Calculated properties

When trigonal ordered ZnS$_{0.5}$Te$_{0.5}$ (P3m1) is calculated with HSE06, the calculated E$_{gap}$ is 1.23 eV. In experiments on ZnS0.5Te0.5 (alloy), the band gap is 2.36 eV.
When a neutral Ta-on-W antisite in TaW (Pm-3m) (32-atom cell, Ta-rich) is calculated with SevenNet-l3i5 (machine-learned potential), the ΔE$_{f}$ is -0.11 eV.